MnPdO4 in C2/m, No. 12, nanosheet, number of layers: 2
functional: rVV10
remark: not the ground state
largest local spin magnetic moment μ_spin: 2.589 μ_B

ordered BaSe0.25Te0.75 in Pmmm, No. 47, neutral V_Ba (site 3 of 3), supercell size: 32 atoms
functional: DFT (LDA)
largest local spin magnetic moment μ_spin: 0.002 μ_B

cubic perovskite CsMnCl3
functional: BEEF-vdW
largest local spin magnetic moment μ_spin: 4.420 μ_B

L12 MnPt3 in Pm-3m, Co substituting for Mn, 1 in 8
functional: DFT-HSE06
largest local spin magnetic moment μ_spin: 4.302 μ_B